Task: estimate the DSH result for pyroxene-type BiGaO<sub>3</sub> (remark: doubtful: the k-points may have missed a band edge, or a crossing of bands).
Answer: calculated E<sub>gap</sub> 3.77 eV

Q: What does hybrid DFT (HSE06) give for the (11-20) surface of SrZn3 in R-3m (6.5 Å film)?
A: The calculated E<sub>gap</sub> is 0.00 eV.

Measurements on bulk MnCu2Al (Heusler, Fm-3m) find a band gap of 0 eV (metallic, no gap).
Task: estimate the hybrid DFT (HSE06) result for a (110)-oriented L21 MnCu<sub>2</sub>Al surface (t<sub>film</sub> = 8.3 Å).
Answer: calculated E<sub>gap</sub> 0.00 eV

Task: estimate the vdW-DF result for the (101) surface of ScZrTe in P4/nmm (10.9 Å film).
Answer: calculated E<sub>gap</sub> 0.00 eV

Q: What does hybrid DFT (HSE06) give for the (10-10) surface of trigonal manganese hafnium antimonide (MnHfSb<sub>2</sub>) in No. 164 (t<sub>film</sub> = 13.7 Å)?
A: The calculated E<sub>gap</sub> is 0.00 eV.

Task: estimate the hybrid DFT (HSE06) result for tetragonal strontium beryllium phosphide (SrBe<sub>2</sub>P<sub>2</sub>) in No. 139.
Answer: calculated E<sub>gap</sub> 1.31 eV

Q: What does PBEsol+DMFT give for Fe5Ag4Ni in Pmmm?
A: The calculated E<sub>gap</sub> is 0.00 eV.

Q: What does hybrid DFT (HSE06) give for a (101)-oriented tetragonal intermetallic ScZr<sub>2</sub>Ni<sub>2</sub> surface in No. 127 (t<sub>film</sub> = 10.4 Å)?
A: The calculated E<sub>gap</sub> is 0.00 eV.

Task: estimate the r²SCAN+SOC result for orthorhombic intermetallic Sc<sub>2</sub>Pd<sub>2</sub>Ga in No. 71.
Answer: calculated E<sub>gap</sub> 0.00 eV

Q: What does hybrid DFT (HSE06) give for the (0001) surface of hexagonal strontium rhodium nitride (Sr<sub>3</sub>RhN<sub>3</sub>) in No. 176 (t<sub>film</sub> = 10.5 Å) (remark: doubtful)?
A: The calculated E<sub>gap</sub> is 0.21 eV.

Q: What does DFT (r2SCAN) give for a (10-11)-oriented rhombohedral intermetallic V<sub>7</sub>Co<sub>6</sub> surface in No. 166 (t<sub>film</sub> = 4.0 Å)?
A: The calculated E<sub>gap</sub> is 0.00 eV.

Q: What does hybrid DFT (HSE06) give for the (100) surface of CuHg2BS4 in I-4 (10.9 Å film)?
A: The calculated E<sub>gap</sub> is 1.30 eV.

Q: What does DFT (r2SCAN) give for the (110) surface of tetragonal chromium titanium zirconium nitride (CrTiZrN<sub>3</sub>) in No. 107 (t<sub>film</sub> = 6.5 Å)?
A: The calculated E<sub>gap</sub> is 0.00 eV.

Q: What does HSE06+D3(BJ) give for HfZr3S8 in Cm?
A: The calculated E<sub>gap</sub> is 1.76 eV.

Q: What does DFT (r2SCAN) give for the (100) surface of CaAg2Zn2 in I4/mmm (4.1 Å film)?
A: The calculated E<sub>gap</sub> is 0.00 eV.

Q: What does hybrid DFT (HSE06) give for the (10-10) surface of hexagonal barium copper phosphide (Ba<sub>2</sub>Cu<sub>6</sub>P<sub>3</sub>) in No. 189 (t<sub>film</sub> = 13.3 Å)?
A: The calculated E<sub>gap</sub> is 0.00 eV.